Within r2SCAN meta-GGA, the Nb2TaC3(1 0 0) surface (space group #129) (9.4 Å thin film) is found to have a density of states within about 0.2 eV of the Fermi level of 0.319 states/eV per atom.
V(Ba)^{0} in In2Zn3Ba2 (space group #12) (cell size N_atoms = 28) was studied in GGA-PBEsol, where its mean outward shift of the defect site's first shell of neighbours equals 0.006 Å and its largest shift of a host atom equals 0.307 Å.
Within GAM, AlPt3Y2 (space group #194) is found to have a density of states within about 0.4 eV of the Fermi level of 0.542 states/eV per atom.
Within optPBE-vdW, Ru(Au)^{0} in Zn2AuRu (space group #123) (cell size N_atoms = 32) is found to have a density of states within about 0.4 eV of the Fermi level of 0.633 states/eV per atom.
Within GGA-PBEsol, Fe3W2P (space group #194) is found to have a transverse speed of sound in a polycrystal of 2.876 km/s and an elastic Debye temperature of 423.3 K.
AlRu2BiO6 (space group #146) was studied in r2SCAN meta-GGA, where its density of states within about 0.4 eV of the Fermi level equals 0.379 states/eV per atom, its spin polarisation near the Fermi level equals -87.03 % and its largest spin moment on one atom equals 0.815 μB.
Within HSE06 hybrid DFT, Bi3Ca3As2PSe3 (space group #8) is found to have a shear modulus (Hill average) of 34.20 GPa, a Young's modulus (Hill average) of 84.68 GPa, a Poisson's ratio (Hill average) of 0.238, a longitudinal speed of sound in a polycrystal of 4.060 km/s, a transverse speed of sound in a polycrystal of 2.381 km/s and an elastic Debye temperature of 262.9 K.
Within PET-MAD-S 1.6 (machine-learned potential), Sb(Ge) (5-fold site) in AlCu4Y2Ge3 (space group #21) (1 of 9 replaced) is found to have a substitution energy of 0.18 eV.
V(Pt)^{0} (site 2 of 4) in Pt4SSe2Te5 (space group #156) (cell size N_atoms = 36) was studied in r²SCAN+rVV10, where its mean outward shift of the defect site's first shell of neighbours equals 0.062 Å and its largest shift of a host atom equals 0.206 Å.
Within r2SCAN meta-GGA, a neutral H interstitial in BaPtBi (space group P-6m2) (24-atom cell) is found to have a largest shift of a host atom of 0.600 Å.
Within r2SCAN meta-GGA, the (110) surface of Sc3CoCu2 (space group P4/mmm) (8.9 Å film) is found to have a surface energy of 1.52 J/m².
Fe(Ru) (site 1 of 2) in Ru3Ba4O10 (space group #64) (1 of 6 replaced) was studied in r²SCAN+rVV10, where its density of states within about 0.4 eV of the Fermi level equals 0.250 states/eV per atom, its spin polarisation near the Fermi level equals -72.96 %, its net spin moment of the cell equals 9.999 μB and its largest spin moment on one atom equals 1.375 μB.
Within HSE06 hybrid DFT, Sn4MnTeSe4 (space group #87) is found to have a largest spin moment on one atom of 4.518 μB.
Within HSE06 hybrid DFT, Nb3TiB4 (space group #25) is found to have a density of states within about 0.4 eV of the Fermi level of 0.216 states/eV per atom.
Within DFT-LDA, H(i)^{0} in IrSrSi (space group #129) (cell size N_atoms = 24) is found to have a density of states within about 0.4 eV of the Fermi level of 0.444 states/eV per atom.
Within r²SCAN+D3(BJ)-ATM, the CuSc3(0 1 0) surface (space group #62) (8.7 Å thin film) is found to have a work function of 3.24 eV.
A (100) film of Rh2AgSn2 (about 11 Å thick (on the ordered crystal's own axes), with Pd for the outermost Rh) was studied in HSE06 hybrid DFT, where its work function equals 4.76 eV.
Within DFT-LDA, Sb4STe5 (space group C2/m) (remark: doubtful: it includes the strain energy of another functional's geometry) is found to have an energy of formation of -0.14 eV per atom.
Sn2TiS2Se4 (space group #12) was studied in HISS, where its calculated smallest direct gap equals 1.458 eV.
the NbCaO3(1 0 0) surface (space group #62) (5.6 Å thin film) was studied in r2SCAN meta-GGA, where its surface energy equals 1.34 J/m².
Mn(Fe) in Ni2PdFeN (space group #123) (1 of 6 replaced) was studied in SevenNet-l3i5 (machine-learned potential), where its substitution energy equals -0.19 eV.
Al12GeP7As2Sb2 (space group #1) (dopants far apart) was studied in r2SCAN meta-GGA, where its calculated widest gap near the Fermi level equals 0.857 eV and its calculated gap between filled and empty levels equals 0.000 eV.
Within GGA-PBEsol, the Zr6SiSb2(10-10) surface (space group #189) (19.5 Å thin film) is found to have a density of states within about 0.2 eV of the Fermi level of 0.656 states/eV per atom.
Au(W) in beta-WP2 (with 25% gold) was studied in r2SCAN meta-GGA, where its density of states within about 0.4 eV of the Fermi level equals 0.305 states/eV per atom.
V(Zn)^{0} (5-fold site) in Zn5AuY2 (space group #11) (cell size N_atoms = 32) was studied in BLYP, where its density of states within about 0.4 eV of the Fermi level equals 0.571 states/eV per atom.
Within HSE06 hybrid DFT, MnFePt2Ni8 (space group C2/m) is found to have an energy of formation of -0.32 eV per atom.
Within PET-OMat-S (machine-learned potential), V(Ba)^{0} in BaB6 (space group #221) (supercell of 56 atoms, under barium-rich conditions) is found to have a defect formation energy of 4.55 eV.
Within r²SCAN+D3(BJ)-ATM, the (110) surface of MgO2 (space group Pa-3) (6.8 Å film) is found to have an electron affinity of 2.37 eV.
ZrTa2Ir2Ga2 (space group R-3m) was studied in r2SCAN meta-GGA, where its energy of formation equals -0.63 eV per atom.
The (010) surface of VMo4 (space group C2/m) (4.4 Å film) was studied in GGA-PBEsol, where its density of states within about 0.2 eV of the Fermi level equals 1.192 states/eV per atom.
Within GGA-PBEsol, the RhCs2F4Cl2(1 0 0) surface (space group #139) (3.5 Å thin film) is found to have an ionization potential of 5.94 eV.
VW3S6Se2 (space group #44) was studied in PBEsol+DMFT, where its largest lasting moment of a d shell in the paramagnet equals 0.281 μB and its largest instantaneous moment of a d shell equals 1.806 μB.